First-principles data

Formula  Symmetry  Method  Result
ZrRu6Al5  Immm, no. 71  r²SCAN  wavelength (dip in reflectance) 570 nm; reflectance (dip in reflectance) 35 %
LaYMo2Si2C  Cm  r²SCAN  mean Bader charge (La) 1.46 e; mean Bader charge (Y) 1.73 e; mean Bader charge (Mo) 0.30 e; mean Bader charge (Si) -1.05 e; mean Bader charge (C) -1.69 e
Ca2Ga  P-62m, no. 189  r²SCAN  states at the Fermi level 0.75 per eV per atom
Ba2UNbO6  C2/m, no. 12  r2SCAN+U  resistivity times mean free path along worst axis 81.7 ×10⁻¹⁶ Ω m²; spin polarisation of current 100 %
LaZnSn2  P4/nmm, no. 129  r²SCAN  states at the Fermi level 0.42 per eV per atom
La2Ir4CuGa3  P-4m2, no. 115  r²SCAN  interband ε2 (0.5 eV) 54; interband ε2 (0.75 eV) 35; interband ε2 (1 eV) 28; interband ε2 (1.25 eV) 28; interband ε2 (1.5 eV) 26; interband ε2 (2 eV) 25
C14H12F2N4S2  P-1  r2SCAN+rVV10  electron effective mass 4.60 m_e
MnNi5Rh4  C2/m  r²SCAN  states at the Fermi level per eV per atom of its element (Mn 3d) 0.60; states at the Fermi level per eV per atom of its element (Ni 3d) 0.98; states at the Fermi level per eV per atom of its element (Rh 4d) 1.17